Computed values

P-type carriers in lanthanum silver tin telluride (LaAgSnTe₃) [P2₁/m] was studied in r2SCAN + spin-orbit coupling (remark: The undoped crystal's own electrons and holes change the coefficient by 10 μV/K or more up to 10¹⁸ per cm³ at 900 K, and the second set's often at heavier doping and lower temperature too. Those values hang on the gap, and on giving electrons and holes the same relaxation time. r2SCAN usually makes a gap too narrow. HSE06 gives these bands a gap of 1.11 eV), where its thermopower at 300 K for a doping level of 1e+21 cm⁻³ equals 23 μV/K. Negative charge carriers (e⁻) in scandium aluminum oxide (ScAlO₃) [P2₁/m] was studied in HSE06 + spin-orbit coupling, where its thermopower at 300 K for a doping level of 1e+18 cm⁻³ equals -622 μV/K, its thermopower at 300 K for a doping level of 1e+19 cm⁻³ equals -425 μV/K, its thermopower at 300 K for a doping level of 1e+20 cm⁻³ equals -236 μV/K and its thermopower at 300 K for a doping level of 1e+21 cm⁻³ equals -91 μV/K. P-type carriers in high-BaSi₂O₅ was studied in HSE06 + spin-orbit coupling (remark: The holes are so heavy that they may hop rather than move in bands, which the calculation assumes), where its thermopower at 300 K for a doping level of 1e+21 cm⁻³ equals 109 μV/K. Within r2SCAN + spin-orbit coupling, negative charge carriers (e⁻) in Re₂SbO₆ [C2/c] (remark: The undoped crystal's own electrons and holes change the coefficient by 10 μV/K or more up to 10²¹ per cm³ at 300 K, up to 10²¹ at 600 K and up to 10²¹ at 900 K, and the second set's often at heavier doping and lower temperature too. Those values hang on the overlap, and on giving electrons and holes the same relaxation time. r2SCAN can close a real gap. HSE06 gives these bands no gap) is found to have a thermopower at 300 K for a doping level of 1e+20 cm⁻³ of -8 μV/K. P-type carriers in 6H-SiC was studied in HSE06 + spin-orbit coupling, where its thermopower at 300 K for a doping level of 1e+18 cm⁻³ equals 606 μV/K, its thermopower at 300 K for a doping level of 1e+19 cm⁻³ equals 408 μV/K and its thermopower at 300 K for a doping level of 1e+20 cm⁻³ equals 215 μV/K. Within HSE06 + spin-orbit coupling, negative charge carriers (e⁻) in ordered SnTe₀.₂S₀.₈ [C2/m] is found to have a thermopower at 300 K for a doping level of 1e+21 cm⁻³ of -33 μV/K. Negative charge carriers (e⁻) in barium aluminum antimonide (Ba₃AlSb₃) [Cmce] was studied in r2SCAN + spin-orbit coupling (remark: The undoped crystal's own electrons and holes change the coefficient by 10 μV/K or more up to 10¹⁸ per cm³ at 600 K and up to 10¹⁹ at 900 K, and the second set's often at heavier doping and lower temperature too. Those values hang on the gap, and on giving electrons and holes the same relaxation time. r2SCAN usually makes a gap too narrow. HSE06 gives these bands a gap of 0.80 eV), where its thermopower at 300 K for a doping level of 1e+21 cm⁻³ equals -37 μV/K. Holes in PdSnSe3 [C2/m] was studied in r2SCAN + spin-orbit coupling (remark: The undoped crystal's own electrons and holes change the coefficient by 10 μV/K or more up to 10¹⁹ per cm³ at 900 K, and the second set's often at heavier doping and lower temperature too. Those values hang on the gap, and on giving electrons and holes the same relaxation time. r2SCAN usually makes a gap too narrow), where its thermopower at 300 K for a doping level of 1e+21 cm⁻³ equals 31 μV/K. Within HSE06 + spin-orbit coupling, p-type carriers in Ga₄CdAs₄S [R3m] is found to have a thermopower at 300 K for a doping level of 1e+21 cm⁻³ of 35 μV/K. Within HSE06 + spin-orbit coupling, negative charge carriers (e⁻) in calcium nickel carbide (Ca₄Ni₃C₅) [C2/m] is found to have a thermopower at 300 K for a doping level of 1e+18 cm⁻³ of 0 μV/K and a thermopower at 300 K for a doping level of 1e+19 cm⁻³ of 0 μV/K. Within HSE06 + spin-orbit coupling, p-type carriers in Ca-Rh-In compound CaRhIn₄ [Pmma] is found to have a thermopower at 300 K for a doping level of 1e+21 cm⁻³ of 0 μV/K. Within HSE06 + spin-orbit coupling, negative charge carriers (e⁻) in covellite CuS is found to have a thermopower at 300 K for a doping level of 1e+21 cm⁻³ of 7 μV/K. Within HSE06 + spin-orbit coupling, holes in BaCa(O2)2 [P-1] is found to have a thermopower at 300 K for a doping level of 1e+18 cm⁻³ of 734 μV/K, a thermopower at 300 K for a doping level of 1e+19 cm⁻³ of 536 μV/K, a thermopower at 300 K for a doping level of 1e+20 cm⁻³ of 341 μV/K and a thermopower at 300 K for a doping level of 1e+21 cm⁻³ of 164 μV/K. Within DFT-HSE06, negative charge carriers (e⁻) in copper tantalum oxide (Cu₃Ta₇O₁₉) [P6₃/m] is found to have a thermopower at 300 K for a doping level of 1e+18 cm⁻³ of -560 μV/K, a thermopower at 300 K for a doping level of 1e+19 cm⁻³ of -363 μV/K, a thermopower at 300 K for a doping level of 1e+20 cm⁻³ of -177 μV/K and a thermopower at 300 K for a doping level of 1e+21 cm⁻³ of -42 μV/K. Within HSE06 + spin-orbit coupling, electrons in Mg2Pb [Fm-3m] is found to have a thermopower at 300 K for a doping level of 1e+18 cm⁻³ of -45 μV/K, a thermopower at 300 K for a doping level of 1e+19 cm⁻³ of -47 μV/K, a thermopower at 300 K for a doping level of 1e+20 cm⁻³ of -58 μV/K and a thermopower at 300 K for a doping level of 1e+21 cm⁻³ of -40 μV/K. Within HSE06 + spin-orbit coupling, negative charge carriers (e⁻) in rhombohedral perovskite CeBaO₃ (remark: The electrons are so heavy that they may hop rather than move in bands, which the calculation assumes) is found to have a thermopower at 300 K for a doping level of 1e+18 cm⁻³ of -771 μV/K, a thermopower at 300 K for a doping level of 1e+19 cm⁻³ of -573 μV/K, a thermopower at 300 K for a doping level of 1e+20 cm⁻³ of -376 μV/K and a thermopower at 300 K for a doping level of 1e+21 cm⁻³ of -188 μV/K. Within HSE06 + spin-orbit coupling, holes in Ba(OH)Br·2H2O [P4/nmm] is found to have a thermopower at 300 K for a doping level of 1e+18 cm⁻³ of 643 μV/K, a thermopower at 300 K for a doping level of 1e+19 cm⁻³ of 446 μV/K, a thermopower at 300 K for a doping level of 1e+20 cm⁻³ of 260 μV/K and a thermopower at 300 K for a doping level of 1e+21 cm⁻³ of 121 μV/K. Negative charge carriers (e⁻) in barium tin sulfide (BaSn₂S₃) [P2₁/m] was studied in r2SCAN + spin-orbit coupling, where its thermopower at 300 K for a doping level of 1e+21 cm⁻³ equals -14 μV/K. Within HSE06 + spin-orbit coupling, holes in rhombohedral Bi2Se3 [R-3m] is found to have a thermopower at 300 K for a doping level of 1e+21 cm⁻³ of 39 μV/K. Negative charge carriers (e⁻) in shimazakiite-4O (Ca₂B₂O₅) was studied in r2SCAN + spin-orbit coupling, where its thermopower at 300 K for a doping level of 1e+18 cm⁻³ equals -417 μV/K, its thermopower at 300 K for a doping level of 1e+19 cm⁻³ equals -225 μV/K and its thermopower at 300 K for a doping level of 1e+20 cm⁻³ equals -76 μV/K. Negative charge carriers (e⁻) in Ba-Mg-Pb compound BaMg₂Pb₂ [P4/nmm] was studied in r2SCAN + spin-orbit coupling (remark: The undoped crystal's own electrons and holes change the coefficient by 10 μV/K or more up to 10²⁰ per cm³ at 300 K, up to 10²¹ at 600 K and up to 10²¹ at 900 K, and the second set's often at heavier doping and lower temperature too. Those values hang on the overlap, and on giving electrons and holes the same relaxation time. r2SCAN can close a real gap. HSE06 gives these bands no gap), where its thermopower at 300 K for a doping level of 1e+18 cm⁻³ equals -18 μV/K, its thermopower at 300 K for a doping level of 1e+19 cm⁻³ equals -18 μV/K, its thermopower at 300 K for a doping level of 1e+20 cm⁻³ equals -14 μV/K and its thermopower at 300 K for a doping level of 1e+21 cm⁻³ equals -2 μV/K. Holes in Rb2C2O4 [Pbam] was studied in HSE06 + spin-orbit coupling (remark: The holes are so heavy that they may hop rather than move in bands, which the calculation assumes), where its thermopower at 300 K for a doping level of 1e+18 cm⁻³ equals 760 μV/K, its thermopower at 300 K for a doping level of 1e+19 cm⁻³ equals 562 μV/K, its thermopower at 300 K for a doping level of 1e+20 cm⁻³ equals 364 μV/K and its thermopower at 300 K for a doping level of 1e+21 cm⁻³ equals 172 μV/K. P-type carriers in zinc telluride (ZnTe) [P6₄22] was studied in r2SCAN + spin-orbit coupling (remark: The undoped crystal's own electrons and holes change the coefficient by 10 μV/K or more up to 10¹⁸ per cm³ at 900 K, and the second set's often at heavier doping and lower temperature too. Those values hang on the gap, and on giving electrons and holes the same relaxation time. r2SCAN usually makes a gap too narrow. HSE06 gives these bands a gap of 1.28 eV), where its thermopower at 300 K for a doping level of 1e+21 cm⁻³ equals 19 μV/K. Within r2SCAN + spin-orbit coupling, negative charge carriers (e⁻) in YAsTe [Pnma] (remark: The undoped crystal's own electrons and holes change the coefficient by 10 μV/K or more up to 10²⁰ per cm³ at 300 K, up to 10²⁰ at 600 K and up to 10²⁰ at 900 K, and the second set's often at heavier doping and lower temperature too. Those values hang on the overlap, and on giving electrons and holes the same relaxation time. r2SCAN can close a real gap. HSE06 gives these bands no gap) is found to have a thermopower at 300 K for a doping level of 1e+20 cm⁻³ of -8 μV/K.